Simulation summary

Task: estimate the PBEsol result for PdCu2Ag (P4/mmm).
Answer: formation energy -0.04 eV/atom

Task: estimate the HSE06 result for ordered Ta1.5Nb1.5Ir (R32) (remark: doubtful: it includes the strain energy of another functional's geometry).
Answer: formation energy -0.58 eV/atom

Task: estimate the r2SCAN result for intermetallic TiAu4 (I4/m).
Answer: formation energy -0.31 eV/atom

Q: What does BLYP give for ordered Ta0.5Nb0.5W2 (P-3m1)?
A: The formation energy is -0.07 eV/atom.

Q: What does r2SCAN give for Mg4S2SeTe (I-42m)?
A: The formation energy is -1.43 eV/atom.

Q: What does PBEsol give for Mg2Na2SbP (P4/nmm) (2 + 2 superlattice)?
A: The formation energy is -0.54 eV/atom.

Q: What does HSE06 give for Zn3CdS3Te (P3m1)?
A: The formation energy is -0.78 eV/atom.

Q: What does HSE06 give for the calcium lutetium nickel arsenide CaLuNi2As2 (P-3m1) (remark: doubtful: it includes the strain energy of another functional's geometry)?
A: The formation energy is -1.04 eV/atom.

Task: estimate the r2SCAN+D3(BJ) result for Po3Se2S4 (P1).
Answer: formation energy -0.06 eV/atom

Q: What does r2SCAN+SOC give for Pd2HgCu3 (P4/mmm)?
A: The formation energy is -0.07 eV/atom.

Task: estimate the HSE06 result for manganese disilicide (MnSi2) (P4/mmm).
Answer: formation energy 0.13 eV/atom

Task: estimate the SCAN result for the scandium aluminum silicide ScAl2Si (Cmcm).
Answer: formation energy -0.38 eV/atom

Task: estimate the PBEsol result for the potassium copper oxide K5CuO4 (C2/m).
Answer: formation energy -1.00 eV/atom

Task: estimate the r2SCAN+SOC result for Sc2WMo (P4mm).
Answer: formation energy 0.07 eV/atom

Q: What does PET-OMAD-S (machine-learned potential) give for VTaGe4 (C2/m)?
A: The formation energy is -0.22 eV/atom.

Q: What does rSCAN give for Sn2CdZnP2As2 (C2) (remark: doubtful: it includes the strain energy of another functional's geometry)?
A: The formation energy is -0.21 eV/atom.

Q: What does r2SCAN give for Y2ZnIn (Amm2)?
A: The formation energy is -0.49 eV/atom.

Q: What does HSE06+D3(BJ) give for BiSbSe2Te (P21/m)?
A: The formation energy is -0.27 eV/atom.

Q: What does LDA give for ZnCd2STe2 (P3m1)?
A: The formation energy is -0.39 eV/atom.

Q: What does PET-OMat-S (machine-learned potential) give for LaGaAl (P63/mmc)?
A: The formation energy is -0.60 eV/atom.

Task: estimate the r2SCAN result for Mg2VN3 (C2/c).
Answer: formation energy -1.14 eV/atom

Task: estimate the HSE06 result for the yttrium chromium fluoride YCrF6 (R-3).
Answer: formation energy -3.71 eV/atom

Task: estimate the r2SCAN result for inverse perovskite InLu3N.
Answer: formation energy -1.15 eV/atom

Q: What does r2SCAN-L give for Pb6S5Te (C2/m) (remark: doubtful: it includes the strain energy of another functional's geometry)?
A: The formation energy is -0.65 eV/atom.

Task: estimate the LDA result for NbIr2 (I4/mmm).
Answer: formation energy -0.15 eV/atom

Task: estimate the HSE06 result for intermetallic La2PdIrIn4 (Amm2).
Answer: formation energy -0.77 eV/atom

Q: What does HSE06 give for intermetallic Zn3Al2 (I4/mmm) (remark: doubtful: it includes the strain energy of another functional's geometry)?
A: The formation energy is 0.05 eV/atom.

Q: What does PET-OMAD-S (machine-learned potential) give for CdScAu2Si2 (P-6m2)?
A: The formation energy is -0.46 eV/atom.

Q: What does MACE-MPA-0 (machine-learned potential) give for indium antimonate (InSbO4) (I-4) (remark: doubtful: it relaxed to a cell whose proportions differ from the given one's by over 8%)?
A: The formation energy is -1.38 eV/atom.

Q: What does HSE06 give for tin dioxide (SnO2) (C2/m)?
A: The formation energy is -1.62 eV/atom.
In the lab, SnO2 (rutile, P42/mnm) shows a formation enthalpy of -2.006 eV/atom.

Q: What does MS-B86bl give for intermetallic LaScOs (P4/nmm)?
A: The formation energy is -0.17 eV/atom.

Task: estimate the PET-OMAD-S (machine-learned potential) result for NbAu2Ag (P4/mmm).
Answer: formation energy -0.12 eV/atom